Computed values

formula & symmetry & system & theory & calculated electronic band gap [eV] \\
\hline
Ga$_4$PAs$_2$Sb & #160 & constrained to the Al$_4$PAs$_2$Sb lattice & PBEsol & 0.00 \\